Calculated properties

compound	system	functional	remark	reactive adsorption energy from the gas (negative if exothermic) [eV]
MoCl$_5$ on clean Si(100)-p(2×2) with buckled dimers	coverage 0.85 per nm², reacted: split into MoCl3 (on Si) and 2 × Cl (on Si), 2 Mo-Cl bonds opened	RPBE-D3//r2SCAN+rVV10	the same calculation in r2SCAN+rVV10 missed its lab check; other products may be lower	-4.76
Sb(NMe2)3 adsorbed on α-cristobalite SiO2(101) with 4.9 single silanols per nm²	coverage 0.61 per nm², reacted: SbC6H19N3 (with H from the surface, on O)	ωB97M-V//r2SCAN+rVV10	the same calculation in r2SCAN+rVV10 missed its lab check; other products may be lower	-1.25
SiI$_4$ adsorbed on the amorphous HfO$_2$ surface carrying 6.7 OH per square nanometre	coverage 0.84 per nm², reacted: split into SiI3 (on O) and I (on Hf), 1 I-Si bond opened	r2SCAN+rVV10	not checked against measurements; one small patch, and a learned potential made the glass; other products may be lower	-2.43